Computed values

According to PET-OMat-S (machine-learned potential), NiPdScLi (space group F-43m, No. 216) has an elastic stiffness c11 of 83.21 GPa, an elastic stiffness c12 of 96.20 GPa and an elastic stiffness c44 of 37.32 GPa.
At the PET-OMat-S (machine-learned potential) level, Sn$_2$Ni$_3$Sb (space group P4/mmm, No. 123) shows an elastic stiffness c11 of 98.24 GPa, an elastic stiffness c12 of 83.77 GPa, an elastic stiffness c13 of 87.64 GPa, an elastic stiffness c33 of 128.1 GPa and an elastic stiffness c44 of -8.98 GPa.
At the PET-OMat-S (machine-learned potential) level, SnCd$_3$Se$_4$ (space group I-42m, No. 121) shows an elastic stiffness c11 of 48.60 GPa, an elastic stiffness c12 of 36.90 GPa, an elastic stiffness c13 of 36.13 GPa, an elastic stiffness c33 of 47.90 GPa and an elastic stiffness c44 of -2.05 GPa.
According to PET-MAD-S 1.6 (machine-learned potential), La2CuAu3Sb4 (space group P-4m2) has an elastic stiffness c11 of 91.33 GPa, an elastic stiffness c12 of 94.78 GPa, an elastic stiffness c13 of 84.58 GPa, an elastic stiffness c33 of 100.2 GPa and an elastic stiffness c44 of 15.29 GPa.
According to SevenNet-l3i5 (machine-learned potential), CoPd$_5$Mn$_2$ (space group P3m1, No. 156) has an elastic stiffness c11 of 73.45 GPa, an elastic stiffness c12 of 78.75 GPa, an elastic stiffness c13 of 77.42 GPa, an elastic stiffness c33 of 148.8 GPa and an elastic stiffness c44 of 29.34 GPa.
According to SevenNet-0 (machine-learned potential), Sc4BiSe3 (space group I4/mmm) has an elastic stiffness c11 of 147.5 GPa, an elastic stiffness c12 of 30.53 GPa, an elastic stiffness c13 of 33.52 GPa, an elastic stiffness c33 of 159.7 GPa and an elastic stiffness c44 of -3.41 GPa.
At the HSE level, Hf2VPt (space group P4/mmm) (remark: doubtful: differences from other cells or methods may come from unequal k-meshes, smearings or other settings) shows an elastic stiffness c11 of 158.9 GPa, an elastic stiffness c12 of 218.9 GPa, an elastic stiffness c13 of 122.2 GPa, an elastic stiffness c33 of 239.2 GPa and an elastic stiffness c44 of 69.31 GPa.
At the PET-OMat-S (machine-learned potential) level, CoCaF$_6$ (space group R-3m, No. 166) shows an elastic stiffness c11 of 24.49 GPa, an elastic stiffness c12 of 78.17 GPa, an elastic stiffness c13 of 52.75 GPa, an elastic stiffness c33 of 149.0 GPa and an elastic stiffness c44 of 13.70 GPa.